Computed values

VS2, sheet, +0.75% uniaxial strain along a shortest lattice vector by DFT (PBEsol) -> electronic density of states near the Fermi level (within about 0.2 eV) 0.544 states/eV per atom, spin polarization near the Fermi level -12.99 %, largest local spin magnetic moment μ_spin 0.695 μB, strain energy 0.346 meV/atom, uniaxial stress (tension positive) 0.697 N/m